{"formula": "HBiSe2O6", "case": "neutral O vacancy (VO) (site 4 of 6) in a sheet, 30 atoms per supercell", "xc": "HISS", "remark": "doubtful", "ionization potential (IP) [eV]": 6.05}
{"formula": "ordered Cd0.2Hg0.4Zn0.4Se(010) surface", "sg": "Imm2, orthorhombic", "case": "8.3 Å slab", "xc": "HISS", "ionization potential (IP) [eV]": 6.21}